Simulation summary

Task: estimate the r²SCAN result for substitutional Nb on the Zr site (NbZr) in ZrTi$_2$InB in P2/m, monoclinic (1 in every 6 substituted).
Answer: electronic density of states near the Fermi level (within about 0.4 eV) 0.644 states/eV per atom

Task: estimate the PBEsol result for HfZr2Ir2Cu in C2/m (remark: doubtful: it relaxed to a cell whose proportions differ from the given one's by over 8%).
Answer: electronic density of states near the Fermi level (within about 0.4 eV) 0.668 states/eV per atom and excess enthalpy over a mechanical mixture of Cmmm Zr$_3$Ir$_2$Cu and Cmmm Hf$_3$Ir$_2$Cu -2.529 meV per atom

Task: estimate the r²SCAN result for neutral interstitial N ($\mathrm{N_{i}}$) in HfZr$_2$N$_3$ in P$\bar{6}$m2, hexagonal (48-atom supercell).
Answer: electronic density of states near the Fermi level (within about 0.4 eV) 0.236 states/eV per atom

Task: estimate the r2SCAN+D3(BJ) result for I substituting for Br in AuSe6Br2 in P-1 (1 in 6) (remark: doubtful: the average over energy may be far from the value at the Fermi level itself, and can even change the other way).
Answer: electronic density of states near the Fermi level (within about 0.4 eV) 0.288 states/eV per atom

Task: estimate the SCAN+rVV10 result for Sc$_6$Ga$_2$O in Fm$\bar{3}$m, cubic.
Answer: electronic density of states near the Fermi level (within about 0.4 eV) 0.976 states/eV per atom

Q: What does r²SCAN give for SrRuO$_3$ in P6$_3$/mmc, hexagonal?
A: The electronic density of states near the Fermi level (within about 0.4 eV) is 0.332 states/eV per atom, the spin polarisation near the Fermi level is -25.33 % and the largest atomic spin magnetic moment is 0.812 Bohr magnetons.
Measurements on SrRuO3 (perovskite, Pnma) find an ordered moment of 1.4 μB (for Ru, neutron diffraction).

Task: estimate the r²SCAN result for Nb$_2$Sn$_2$S$_7$Se in P3m1, trigonal.
Answer: electronic density of states near the Fermi level (within about 0.4 eV) 0.327 states/eV per atom

Task: estimate the r2SCAN+SOC result for MoPt$_2$Cu in P4/mmm, tetragonal.
Answer: electronic density of states near the Fermi level (within about 0.4 eV) 0.559 states/eV per atom

Task: estimate the PBEsol result for BaAl$_4$ in I4/mmm, tetragonal.
Answer: electronic density of states near the Fermi level (within about 0.4 eV) 0.295 states/eV per atom

Q: What does vdW-DF-cx give for Sc$_3$Au$_4$ in I4/mmm, tetragonal (remark: doubtful: the average over energy may be far from the value at the Fermi level itself, and can even change the other way)?
A: The electronic density of states near the Fermi level (within about 0.4 eV) is 0.716 states/eV per atom.

Task: estimate the r2SCAN+SOC result for a neutral vacancy on the Ti sublattice (VTi) (next to 8 Mo and 6 Ti) in TiMo in Pmmn, orthorhombic (32-atom supercell).
Answer: electronic density of states near the Fermi level (within about 0.4 eV) 1.023 states/eV per atom

Task: estimate the r²SCAN result for P substituting for Sb in BaLaPd2Sb2 in P-3m1 (1 in 8) (remark: doubtful).
Answer: electronic density of states near the Fermi level (within about 0.4 eV) 0.376 states/eV per atom